Computed values

We ran transition-state theory on r2SCAN+rVV10 on a single Mn adatom at a close-packed step of Pt(100) (remark: this method missed its lab check on barriers; the prefactor is assumed, and may be tenfold off) and found that its exchange rate per path for step descent at 25 °C is 0.0033 s⁻¹, its exchange rate per path for step descent at 100 °C is 3.5 s⁻¹, its exchange rate per path for step descent at 250 °C is 10000 s⁻¹ and its exchange rate per path for step descent at 400 °C is 830000 s⁻¹.